Simulation summary

rev-vdW-DF2 run on an adlayer of OH on Al/Cu-terminated θ-CuAl2(101), 1.41 nm² cell (remark: not checked against measurements) finished: mean formation energy per adsorbate at 0.7 per nm², against H₂O(g) and H₂(g) = -1.19 eV
HSE06 on r²SCAN geometries run on non-crystalline In–Ga–Zn oxide with [In]:[Ga]:[Zn] = 3:2:1, In atom (bonded to 6 O; 3.37 Å from the defect) at an O vacancy (charge +2; the missing O was bonded to 1 In, 1 Ga and 2 Zn; nearest metals Ga at 2.3 Å, Zn at 2.3 Å, Zn at 2.5 Å, In at 2.6 Å and Zn at 3.1 Å) (remark: such values missed their lab check, which had only other elements; a learned potential made the glass) finished: ¹¹⁵In C_Q = 279 MHz
DLPNO-CCSD(T)/CBS//B3LYP-D4 plus ωB97M-V/SMD solvation run on Si–Ge bond oxidation in SiH₂(OH)-GeH₃ (SiGe model cluster) by aqueous ClO⁻, extra explicit H2O: 3, etchant: 1 mol/L, mechanism: one-step oxidation (remark: this method missed its lab check; only the oxidant's O transfer was searched, and its Cl transfer may be much faster; ωB97M-V's barriers for Ge and SiGe are far above those from measured etch rates) finished: Gibbs free energy of activation ΔG‡ at 25 °C for the greatest climb from the reactants or any previously reached minimum = 38.1 kJ mol⁻¹, base-10 logarithm of the per-bond Eyring rate in s⁻¹ at 25 °C and an etchant concentration of 1 mol L⁻¹ = 6.1
DFT-r2SCAN run on Ga transport along the Σ11 (113)/[11̄0] symmetric tilt grain boundary in face-centred cubic Cu (remark: this method missed its lab check) finished: segregation energy from the energetically most favorable site in bulk copper (negative if exothermic) = -0.11 eV
r²SCAN+rVV10 run on amorphous phase of GeSe, reaction Ge-Se + NH3 → Ge-NH2 + H-Se of one molecule with one Ge-Se bond, for one 2.43 Å bond between the attacked Ge (bound to 2 Se, 2 Ge) and the leaving Se (bound to 2 Ge, bond angle 94°), selected for a low-energy transition state (remark: a learned potential made the glass; other bonds change too) finished: ZPE(products) − ZPE(free reactant molecule) − ZPE(empty glass) = 0.01 eV
r²SCAN+rVV10 run on clean GaN(101̄0) surface, reaction AsH3(g) → AsH2* + H* (dissociative adsorption; AsH2 goes to the Ga atom and H to the N atom) at two top atoms that face each other across a trough (bare Ga and bare N), 1.32 nm² supercell finished: d(As-Ga) of the new bond, product = 2.45 angstrom, d(H-N) of the new bond, product = 1.02 angstrom
LAK on r²SCAN geometries run on In₂O₃ (amorphous), O atom (bonded to 4 In; 2.86 Å from the defect) at interstitial H (charge -1; as H on metal; nearest metals In at 1.7 Å, In at 2.2 Å, In at 2.6 Å, In at 2.8 Å and In at 2.9 Å) (remark: such values missed their lab check; a learned potential made the glass; usually not the lowest form at this charge; the sign means little, as η is near 1) finished: ¹⁷O quadrupole coupling C_Q (eQV_zz/h) = -1.10 MHz
rev-vdW-DF2//r²SCAN+rVV10 run on H-terminated Si(110) (one H per surface Si atom), etch step (*Si)(*SiH)Si(OH)2 + H2O(g) + NH3(g) → (*Si)Si(OH)3 + *SiH2 + NH3(g) (H2O breaking the Si-Si chain bond, with NH3 as the proton's relay; once the site has reacted with 1 H2O), cell area 1.25 nm² (remark: r2SCAN+rVV10 missed its lab check on barriers; a higher saddle may lie on the way; other bonds change too; the saddle covers only a later part of the step) finished: Ea from an intermediate = 1.54 eV, ΔE‡ measured from the separated reactants = 0.43 eV
HSE06 on r²SCAN geometries (VASP) run on AsB in F4̄3m, no. 216, interstitial Cu at the coherent twin boundary on (111), rotational twin, defect charge q = +1 (remark: not checked against measurements; uncertain by about 0.005 eV from the potential step across the fault) finished: minimum segregation energy over sites in the planar fault, for the side of the polar fault on which the defect has the lower energy, negative if bound to the fault = 0.010 eV, minimum segregation energy over sites near the planar fault, for the side of the polar fault on which the defect has the lower energy, negative if bound to the fault = -0.007 eV
RPBE on r²SCAN geometries run on TiB2 in P6/mmm, Y migration by the vacancy mechanism, on Ti's site, paired with a vacancy of Ti, rich limits set by the pure elements or spontaneous vacancies, ignoring other compounds (remark: the same calculation in r2SCAN missed its lab check; may not be converged with the cell's size; diffusion in real samples may be far faster) finished: diffusion activation energy at the equilibrium vacancy concentration under Ti-rich conditions = 10.59 eV, diffusion activation energy at the equilibrium vacancy concentration under B-rich conditions = 7.48 eV
RPBE//rev-vdW-DF2 run on reaction Zr(CH3)2Cp2* → Zr(CH2)(CH3)Cp2* + H* on Al-terminated D023-ZrAl3(110) (remark: the barrier may be too low, as DFT didn't follow the whole path; the reactant is unbound in this method, so this means little) finished: transition-state energy relative to the adsorbed reactant = 1.12 eV
harmonic transition-state theory on RPBE//rev-vdW-DF2 run on NH₃* → NH₂* + H* on Rh(111) precovered with 11.9 F/nm², supercell area of 1.01 nm² (remark: the layer rearranges into a higher form than its reference, and a lower one may exist) finished: log10 of the reverse rate coefficient in s⁻¹ per surface site at 300 °C, for unit coverages of the reacting species = 10.1
HSE06 on r²SCAN geometries run on non-crystalline In–Ga–Zn oxide with [In]:[Ga]:[Zn] = 10:1:1, In atom (bonded to 5 O at 2.02 to 2.24 Å), defect-free, melt-quenched sample 7 (remark: such values missed their lab check, which had only other elements; a learned potential made the glass) finished: ¹¹⁵In C_Q = -237 MHz
PW6B95-D3(BJ)//ωB97X-D3(BJ) run on vapor-phase ligand metathesis of HfH(CH₃O)₃ with SiH₄ giving HfH₂(CH₃O)₂ and SiH₃OCH₃ (remark: not checked against measurements) finished: ΔrH(298 K) = 103.5 kJ mol⁻¹
binary-encounter-Bethe (BEB) theory on Hartree-Fock orbitals with an ωB97M-V threshold run on gaseous NiMe2(tmeda), name: dimethyl(tetramethylethylenediamine)nickel (remark: not checked against measurements) finished: total electron impact ionisation cross-section at 50 eV = 26.7 Å², total electron impact ionisation cross-section at 70 eV = 29.0 Å², total electron impact ionisation cross-section at 100 eV = 29.0 Å², total electron impact ionisation cross-section at 200 eV = 24.1 Å², total electron impact ionisation cross-section at 500 eV = 14.8 Å², total electron impact ionisation cross-section at 1000 eV = 9.13 Å²
PBEsol ΔSCF on r²SCAN+rVV10 geometries run on β-Si₃N₄(0001) carrying 6.0 F nm⁻² and 6.0 NH nm⁻², surface F atom (bonded to Si, and to Al of the adsorbate; level with the adsorbate-free surface's top heavy atom) beside intact adsorbed AlMe2Cl, surface coverage 0.67 nm⁻² (remark: its lab check passed, but had no case like this) finished: F 1s core-level binding energy (CLBE, from the surface's pre-adsorption vacuum level, aligned to one measured peak) = 692.82 eV
HSE06-D3(BJ) on r²SCAN+rVV10 geometries run on bilayer of α-In2Se3-type In2Te3 (fourfold side up) on α-In2Se3-type In2Te3 (fourfold side down) midway between AbBcA BcAaB and AbBcA CaBbC stacking, registry given bottom first, anions in caps (remark: not checked against measurements; a layer's own planes slip at some shifts, so it may keep its form only by symmetry; sensitive to the layer spacing, which this method didn't relax) finished: energy of this stacking minus that of AbBcA BcAaB stacking = 63.63 meV per unit cell
transition-state theory on r²SCAN+rVV10 run on amorphous La2Si2O7, reaction La-O + NH3 → La-NH2 + H-O of one molecule with one La-O bond, at one 2.68 Å bond picked as typical, with the attacked La bonded to 7 O, and the leaving O to 1 Si and 3 La at angles of 88°, 102° and 105° to the bond (remark: not checked against measurements; a learned potential made the glass; other bonds change too; may be several orders of magnitude too high; the search is unsure in glasses with a metal; rough, as the saddle's unstable mode wasn't resolved; a higher saddle may lie on the way; no tunnelling or back reaction) finished: log10 of the first-order rate constant in s⁻¹ at 25 °C for a molecule adjacent to the bond = 0.4
rev-vdW-DF2 run on subsurface interstitial C under the Si-terminated C49-TiSi₂(021) surface, axes a < c < b, 1.2 C atoms/nm², most stable site up to 2.37 Å deep (remark: the real surface would probably be partly covered by its own adatoms) finished: vertical position of C above the clean surface's outermost atoms = -0.88 angstrom, C–Si NN distance = 1.91 angstrom, C–Ti NN distance = 2.01 angstrom, AIM atomic charge q_C = -2.26 e
harmonic transition-state theory on rev-vdW-DF2 run on reaction Co(CH3C(O)CHC(CH2)O)(acac)2* → Co(acac)2* + CH3C(O)CHC(CH2)O* on Al/Co-terminated CoAl(110), acac: acetylacetonate (remark: this method missed its lab check on barriers; the program warned about an electronic state; close to its periodic image, so may depend on the cell's size; no saddle was found on the path) finished: log10 of the reverse rate coefficient in s⁻¹ per surface site at 300 °C, for unit coverages of the reacting species = 2.5
transition-state theory on rev-vdW-DF2//r²SCAN+rVV10 run on hydroxylated α-Al2O3(0001), with 15.3 bridging OH per nm², reaction O-H* + SiH3Cl → O-SiH3* + HCl (first ligand exchange), 1.37 nm² cell (remark: r2SCAN+rVV10 missed its lab check on barriers) finished: log10 of the first-order rate constant in s⁻¹ for barrier crossing from the adsorbed state at 300 °C = 6.0, log10 of the first-order rate constant in s⁻¹ for barrier crossing from the adsorbed state at 400 °C = 6.8
DFT-PBEsol run on rock salt AlN with Ga on 16.7% of the cation sites and Lu on 16.7% of the cation sites, stress-free, one quasi-random Al32Ga8Lu8N48 cell (remark: the same calculation in HSE06 missed its lab check) finished: theoretical bandgap (counting any defect levels) = 2.60 eV
r²SCAN+rVV10 run on hydrogenated amorphous silicon (a-Si:H) containing 10% hydrogen (H₁₂Si₁₀₈ supercell), reaction Si-H + NH3 → Si-NH2 + H2 of one molecule with one Si-H bond, reacting bond 1.5 Å long, chosen for a low transition-state energy, attacked atom Si bonded to H (1.50 Å) and three Si (2.35, 2.36, 2.38 Å), leaving atom H bonded to 1 Si (remark: barely checked against measurements; a learned potential made the glass; other bonds change too; some cells of the glass have a lower form; probably about 0.2 eV too low, to judge by coupled cluster on molecules; the highest of 2 saddles) finished: ΔE‡ (relative to the separated gas molecule and glass) = 0.80 eV
PBEsol on r²SCAN geometries run on Si₂W in I4/mmm, no. 139, vacancy-assisted Ca migration, on the Si sublattice, in a pair with one Si vacancy (remark: not checked against measurements; may not be converged with the cell's size) finished: impurity–vacancy binding energy (positive if attractive) = 0.92 eV
DFT-PBEsol run on (101) surface of α-cristobalite SiO₂ with 4.9 Q³ silanols/nm², band of the skeletal bend at CH bonded to two C and Hf (the lower in wavenumber of 2 such; 2 modes per cell) at the reacting site after the step O-Hf(C5H5)(NMe2)(OH)* + H2O → O-Hf(C5H5)(OH)2* + HNMe2 (earlier: HfCp(NMe2)3 binds at O-H and loses NMe2 as HNMe2, then H2O replaces the grafted group's NMe2 with OH, releasing HNMe2), 1.6 nm² surface cell (remark: not checked against measurements; the product may have lower forms) finished: IR intensity per cell with the field normal to the surface = 0.1 km/mol
DFT-r2SCAN run on polar orthorhombic (Pca21) ZrO2 with La on 6.25% of the cation sites and Nb on 6.25% of the cation sites, (001) film at 0% biaxial strain, one quasi-random Zr28La2Nb2O64 cell, uniform polarization reversal with oxygen crossing the cation planes, through Pbcm (remark: the same calculation in r2SCAN+rVV10 missed its lab check; real films switch at far lower fields) finished: Ec,int from the path's maximum slope, forward direction = 14.2 MV/cm, intrinsic coercive field from max. dE/dP along the path, backward switching = 13.7 MV/cm
r²SCAN-D4//ωB97X-D3(BJ) run on the gas-phase dissociative ionization e⁻ + W(CO)4(py) → W(CO)3(py)⁺ + CO + 2 e⁻, py: pyridine (remark: not checked against measurements) finished: thermochemical onset at 0 K = 8.98 eV
DD-r²SCAN run on OZn, Sb atom occupying a Zn lattice site (SbZn), total spin moment of 0 μB in the +3 charge state and 1 μB in the +2 charge state, with a metastable structure in the +2 charge state (remark: one charge is never the lowest (negative U); such values missed their lab check) finished: relaxation energy in charge state +3, from the equilibrium geometry of charge state +2 = 1.13 eV, S (q = +3, from the q = +2 geometry) = 20, effective phonon energy at charge +3, +3/+2 configuration coordinate = 55 meV, effective phonon energy at charge +2, +3/+2 configuration coordinate = 40 meV, PL band width W(0 K) for hole capture by the +2 state = 0.60 eV
LAK on r²SCAN geometries run on amorphous gallium-zinc oxide (1:1 Ga:Zn), Ga atom (bonded to 4 O; 3.31 Å from the defect) at an O vacancy (charge 0; the missing O was bonded to 2 Ga and 1 Zn; nearest metals Ga at 1.4 Å, Zn at 1.9 Å, Ga at 2.0 Å, Ga at 3.3 Å and Ga at 3.4 Å) (remark: such values missed their lab check; a learned potential made the glass) finished: C_Q(⁷¹Ga) = 19.1 MHz
harmonic transition-state theory on rev-vdW-DF2 run on Al(CH₃CH(CH₂)CH₃)3* + RuCl₄* → Al(CH₃CH(CH₂)CH₃)3Cl* + RuCl₃* on the Al-terminated RuAl(100) surface (remark: this method missed its lab check on barriers; a lower minimum lies just before the saddle; further bonds break past the saddle) finished: log₁₀(k1/s⁻¹), forward step, per site with θ = 1 for each adsorbed reactant, T = 200 °C = 7.8, log₁₀(k1/s⁻¹), forward step, per site with θ = 1 for each adsorbed reactant, T = 300 °C = 8.6, log₁₀(k1/s⁻¹), forward step, per site with θ = 1 for each adsorbed reactant, T = 400 °C = 9.2
PBEsol on r²SCAN+rVV10 geometries run on a shorted capacitor of polar (Pca21) Hf0.5Zr0.5O2 (001) between Mo(110) electrodes, 8 cation planes thick, ordered alloy, bcc Mo strained to fit the film, abrupt single-domain model, polarization counted from cubic fluorite, with Mo in place of all the outermost cations and 1 O added for each outermost cation at its top interface, at the bottom electrode (remark: the same calculation in r2SCAN+rVV10 missed its lab check; sensitive to spin; includes any change in the interface's bonding) finished: change in the interfacial barrier EC − EF on ferroelectric switching (P away from minus toward the electrode) = 0.22 eV
r²SCAN+rVV10 run on freestanding (001)-oriented Hf₀.₅Zr₀.₅O₂ thin film 6 cation layers thick, cut from the ferroelectric orthorhombic Pca2_1 phase, polar axis c, Hf and Zr in alternating planes, 1×2 cell, with 2 OH⁻ on the positive face and 2 H⁺ on the negative face, doped with 2 Sc for Hf and 1 O vacancy per 53 Å² cell, dopants in the outermost cation layer at the positive face (remark: not checked against measurements; includes a lasting rearrangement of the host; sensitive to the arrangement of H) finished: vacuum-level step change ΔΔE_vac (doped minus undoped, positive minus negative side of the polarisation) = 0.34 eV